[r2SCAN on HSE06 geometries] β-Si₃N₄ (space group P6₃/m, hexagonal), N(Si), charge +2, spin 1/2, about Cs symmetry, nucleus: N with 3 Si at 1.72 to 1.76 Å, 2.77 Å from the atom with the most spin, mean of 2 alike: quadrupolar coupling constant C_Q for nitrogen-14 = -1.80 MHz, ∫(ρ↑ − ρ↓) dV over the atom's Voronoi cell = 0.072 electrons
[r2SCAN on HSE06 geometries] wurtzite AlN (space group P63mc), C on Al's site, charge 0, spin 1/2, about Cs symmetry, nucleus: N with 1 C at 1.49 Å and 3 Al at 1.94 to 2.00 Å, 1.49 Å from the atom with the most spin, mean of 2 alike: quadrupolar coupling constant C_Q for nitrogen-14 = 3.39 MHz, ∫(ρ↑ − ρ↓) dV over the atom's Voronoi cell = 0.041 electrons